Calculated properties

Compound & Symmetry & Functional & Remark & Formation enthalpy [eV atom⁻¹] \\
\hline
monoclinic CdSnCl$_4$ & C2/m & optB88-vdW & doubtful: it includes the strain energy of another functional's geometry & -1.24 \\
monoclinic InSbTe$_3$ & C2/m & PBE+D3(BJ) & - & -0.12 \\
monoclinic Ta$_2$NbCN$_2$ & Pm & r2SCAN & - & -1.05 \\
orthorhombic TlCoZrF$_7$ & Cmcm & PBE+U & - & -3.18 \\